Computed values

1. ReSTe in P-3m1: PBE+D3(BJ) (remark: without LO-TO splitting) highest-frequency Γ mode without LO–TO splitting 399 cm^-1
2. B2NAs in P-6m2: GFN1-xTB (tight binding) (remark: doubtful: it relaxed to a cell whose proportions differ from the given one's by over 8%) mean atomic volume 12.3 Å3/atom
3. LiCu2Ni in P4/mmm, on the lattice of NiCu2Zn: r2SCAN net magnetization 0.00 Bohr magnetons per atom
4. ordered In0.5Ga0.5As in P3m1: PBEsol (remark: doubtful) G_Hill 30.67 GPa, E_VRH 78.68 GPa, elastic stiffness coefficient c11 101.4 GPa, elastic stiffness coefficient c12 44.29 GPa, elastic stiffness coefficient c13 30.50 GPa, elastic stiffness coefficient c33 129.9 GPa
5. TiCl3, free-standing 2D crystal: HSE06 maximum spin magnetic moment on a single atom 0.881 μ_B
6. NbTaPdS6, free-standing 2D crystal, +3% biaxial strain in its plane: AM05 vacuum work function 5.57 eV
7. ordered CuAl0.5Ga0.5Se2 in P-3m1: PBE lowest optical phonon frequency at Γ (imaginary shown as negative) -27.03 cm^-1
8. ordered SrHf0.5Zr0.5O3 in I4/m, -3% biaxial strain in the (110) plane, other dimensions held: MACE-MPA-0+D3(BJ) (machine-learned potential) E(ε) − E(0) 35.44 meV/atom, average in-plane stress (σxx + σyy)/2 (tensile > 0) -14.69 GPa
9. 2H-WSe2 in P6_3/mmc, +2.4% biaxial strain in the (0001) plane: PET-OMat-S+D3(BJ) (machine-learned potential) lowest optical phonon frequency at Γ (imaginary shown as negative) 21.18 cm^-1
10. NbFeO2Se2 in P2/m, spins ferromagnetic: rev-vdW-DF2 unit-cell parameter a 5.411 Å, unit-cell edge length b 3.160 Å, lattice parameter c 5.701 Å, calculated density 5.785 g/cc, mean nearest-neighbour (NN) spacing 2.159 Å, β (conventional cell) 94.12 °
11. Li2ReCl6 in R-3: rVV10 (remark: not the ground state) hole effective mass (harmonic mean over directions) 2.131 m₀, G_Hill 11.52 GPa, E_VRH 29.94 GPa, elastic stiffness coefficient c11 36.35 GPa, elastic stiffness coefficient c12 16.24 GPa, elastic stiffness coefficient c13 17.07 GPa
12. NbTaAlYO8 in P2: r2SCAN hole effective mass (harmonic mean over directions) 1.922 m₀
13. Cs4Ge3S3 in Fmm2: SCAN (remark: doubtful: it includes the strain energy of another functional's geometry) formation enthalpy -0.67 eV/atom
14. ordered GeS0.25Se0.75 in Pm, +1% uniaxial strain along [001]: rev-vdW-DF2 E(ε) − E(0) 0.270 meV/atom, uniaxial normal stress (compression negative) 0.473 GPa
15. NbPI in P-6m2, +1% biaxial strain in the (0001) plane: r²SCAN+rVV10 electronic DOS in a window of about ±0.2 eV centered on the Fermi energy 0.972 states/eV per atom
16. CaSrO4 in I422: PBEsol calculated density 4.270 g/cc, mean nearest-neighbour (NN) spacing 1.834 Å, unit-cell parameter a 4.858 Å, lattice parameter c 6.318 Å, average distance from the Ca site to its 8 nearest neighbors 2.529 Å